Calculated properties

Task: estimate the DFT-PBEsol result for β-SnWO4.
Answer: electron effective mass m* 3.59 m0

Task: estimate the MS0 result for ZrAg2Ca2Se4S (Cm, No. 8).
Answer: electron effective mass m* 0.48 m0

Task: estimate the SOGGA result for Mo2WSe4Te2 (P3m1, No. 156) (remark: doubtful).
Answer: electron effective mass m* 0.67 m0

Task: estimate the r2SCAN+D3(BJ) result for C6H5FN2 (P-1, No. 2) (P = 6 GPa) (remark: doubtful).
Answer: electron effective mass m* 3.42 m0

Q: What does GLLB-SC give for AuNaCaGeS4 (C2, No. 5) (-1.5% equibiaxial strain in (010))?
A: The electron effective mass m* is 0.63 m0.

Task: estimate the DFT (LDA) result for rock-salt barium oxide.
Answer: electron effective mass m* 0.46 m0
When BaO (phase not stated) is measured, the electron mass is 0.86 m_e (500 to 700 K, polaron, Hall mobility).

Task: estimate the DFT-r2SCAN result for NaBaHfNbO6 (F-43m).
Answer: electron effective mass m* 0.53 m0

Task: estimate the DFT-r2SCAN result for alpha-boron oxide (P3121, No. 152).
Answer: electron effective mass m* 1.60 m0

Task: estimate the WC result for Li3GaN2 (lithium gallium nitride) (Ia-3, No. 206).
Answer: electron effective mass m* 0.33 m0

Task: estimate the TASK result for YKS2 (R-3m, No. 166).
Answer: electron effective mass m* 0.61 m0

Task: estimate the r2SCAN+rVV10 result for Zr2SrBaO6 (P4/mmm, No. 123).
Answer: electron effective mass m* 0.51 m0

Q: What does DFT-PBEsol give for Zn2BeSe2Te (P3m1, No. 156) (+1.5% equibiaxial strain in (10-10))?
A: The electron effective mass m* is 0.12 m0.

Q: What does non-SCC DFTB+LJ (tight binding) give for C30H12O4 (P-1, No. 2) (P = 6 GPa) (remark: doubtful)?
A: The electron effective mass m* is 3.44 m0.

Q: What does WC give for LiNa2SbSe4 (I-4, No. 82)?
A: The electron effective mass m* is 0.73 m0.

Task: estimate the PBEsol+D3(BJ) result for SrNa2Se2 (P-3m1, No. 164) (+2% equibiaxial strain in (11-20)).
Answer: electron effective mass m* 0.21 m0

Q: What does AM05 give for PbBi2SrO6 (R3, No. 146) (remark: doubtful)?
A: The electron effective mass m* is 3.21 m0.

Task: estimate the DFT-HSE06 result for anti-B-sesquioxide-type magnesium nitride (C2/m, No. 12).
Answer: electron effective mass m* 0.20 m0

Task: estimate the DFT-r2SCAN result for Pb4CaO5 (I4/m).
Answer: electron effective mass m* 0.21 m0

Task: estimate the r2SCAN+rVV10 result for CSe2 (carbon diselenide) (Pbcn, No. 60) (P = 6 GPa).
Answer: electron effective mass m* 0.57 m0

Q: What does r2SCAN+rVV10 give for AlBN2 (Pmm2) (at 6 GPa)?
A: The electron effective mass m* is 0.61 m0.

Q: What does DFT-PBEsol give for Zn2Ba2PAsO (Cm, No. 8)?
A: The electron effective mass m* is 0.29 m0.

Q: What does SOGGA give for TaYN2O (Pmc21, No. 26) (P = 20 GPa)?
A: The electron effective mass m* is 0.36 m0.

Task: estimate the DFT-r2SCAN result for SnMg4SiO8 (P3m1, No. 156) (uniaxial strain ε = +2% along [1-100]).
Answer: electron effective mass m* 0.45 m0

Task: estimate the DFT-PBEsol result for CuBaPS4 (I-4, No. 82).
Answer: electron effective mass m* 1.42 m0

Task: estimate the DFT-r2SCAN result for Lu4AgLi3S8 (P-3m1, No. 164).
Answer: electron effective mass m* 0.52 m0

Q: What does DFT-HSE06 give for KHBr2 (R-3m, No. 166)?
A: The electron effective mass m* is 0.44 m0.

Q: What does TASK give for COS (R3m) (+2% biaxial strain in the (10-10) plane) (remark: doubtful)?
A: The electron effective mass m* is 3.57 m0.

Task: estimate the DFT-r2SCAN result for HgBe2Se3 (Cc, No. 9).
Answer: electron effective mass m* 0.21 m0

Task: estimate the DFT-r2SCAN result for CsICl6 (R-3, No. 148) (remark: doubtful).
Answer: electron effective mass m* 1.32 m0

Task: estimate the DFT-r2SCAN result for La7O5F11 (C2, No. 5).
Answer: electron effective mass m* 1.74 m0

Task: estimate the DFT-PBEsol result for Sr4As2ClBr (P-1, No. 2).
Answer: electron effective mass m* 0.32 m0

Task: estimate the TASK result for Rb2SeI6 (Fm-3m, No. 225).
Answer: electron effective mass m* 0.35 m0